Simulation summary

PBE+D3(BJ) predicts that an ultrathin sheet of trigonal Hf3 Se8 Sn1 (No. 164) (1L) has a calculated band gap of 0.00 eV.
optB86b-vdW predicts that a Pt-on-Pd substitution in sudburyite (palladium monoantimonide) (substitution level 1/16) has a density of states within about 0.4 eV of the Fermi level of 0.468 states/eV per atom.
PBEsol predicts that hexagonal La2 Pb1 Si3 Zn6 (No. 187) (remark: doubtful: the cell and its end members may not have kept one structure) has an energy of mixing from LaZn3Si2 and LaZn3Pb2 in the P6/mmm structure of 27.38 meV/atom.
PBEsol gives MnP-type palladium monogermanide(010) surface (slab thickness = 5.4 Å) a mean distance to the nearest neighbour of 2.455 Å, a distance between the film's outermost nuclei of 3.398 Å and a shortest distance between two atoms of 2.451 Å.
SevenNet-l3i5 (machine-learned potential) predicts that the (110) surface of SrZn2Ag (P4/mmm) (7.3 Å film) has a surface energy of 0.26 J/m2.
LDA predicts that a (111)-cut slab of elemental chromium (Cr) (about 11 Å thick, with cobalt in place of the outermost chromium) has a density of states within about 0.2 eV of the Fermi level of 1.208 states/eV per atom and a largest spin moment on one atom of 0.000 μB.
MACE-MPA-0 (machine-learned potential) gives MgCdZn2Te4 (Cm) a bulk modulus of 40 GPa.
PBEsol gives a Sn-on-Ga substitution (6-fold site) in monoclinic Al1 Ga1 O3 (No. 8) (dopant: Sn, 16.7%) a lattice constant a of 12.22 Å, a lattice constant b of 3.022 Å, a lattice constant c of 5.777 Å, a mean distance from the doped site to its 6 nearest neighbours of 2.153 Å and a change in volume per atom of 4.060 %.
HSE06 gives the (11-20) surface of hexagonal-diamond Ge (P63/mmc) (10.0 Å film, hydrogen-capped) an ionization potential of 4.87 eV.
HSE06@PBE predicts that monoclinic lutetium orthoniobate (LuNbO4) (No. 4) has a calculated band gap of 4.93 eV.
SevenNet-l3i5 (machine-learned potential) gives orthorhombic Mo1 Nb1 S8 Ta2 (No. 47) a highest zone-centre vibration of the computed cell of 416.9 cm⁻¹.
PW91 predicts that a sheet of ZrTeSe has a work function of 4.99 eV.
PBEsol predicts that the (110) surface plane of cubic calcium boride (CaB6) (No. 221) (slab thickness = 11.7 Å) (remark: doubtful: it includes the strain energy of another functional's geometry) has a surface energy of 3.11 J/m2.
PBE predicts that trigonal Al1 Ga2 La3 O9 (No. 164) has a density of 6.891 g/cm³, a mean distance to the nearest neighbour of 2.086 Å, a lattice constant a of 5.486 Å, a lattice constant c of 6.721 Å, a mean distance from Al to its 6 nearest neighbours of 1.895 Å and a mean distance from Ga to its 6 nearest neighbours of 1.962 Å.
PBE gives a N-on-C substitution in trigonal niobium hemicarbide (Nb2C) (No. 164) (substitution level 1/9) a substitution energy of -1.10 eV.
rev-vdW-DF2 predicts that monoclinic Ge2 Pd1 Pt3 Si2 (No. 6) has a density of states within about 0.4 eV of the Fermi level of 0.269 states/eV per atom.